Computed values

solid Pt(C9H5F5NO)2 (C9H5F5NO has SMILES [O-]C(=Cc1ccccn1)C(F)(F)C(F)(F)F), molecular crystal, P21/c symmetry, primitive-cell Z = 2, hypothetical structure with the Pd analogue as template / rev-vdW-DF2 / average Pt–O bond length: 2.003 angstrom / average Pt–N bond length: 2.040 angstrom / min. intermol. C-H dist.: 2.65 angstrom / min. intermol. F-H dist.: 2.39 angstrom / min. intermol. C-C dist.: 3.30 angstrom / min. intermol. Pt-C dist.: 3.35 angstrom